First-principles data

InBiBr6, two-dimensional crystal, in-plane strain: +2.4%, biaxial
functional: DFT-PBEsol
EA: 4.23 eV